Computed values

reaction of HF with Te(GeH₃)(GeH₂OH) in water to give TeH(GeH₃) and GeH₂F(OH), solutes in molecular (undissociated) form, 1 M in pure water, implicit solvation only; PBE0-D3(BJ)/SMD//B3LYP-D4 (remark: checked against only a few measurements; the continuum hydrates HF too weakly); Gibbs energy of reaction at 25 °C: 0.0 kJ/mol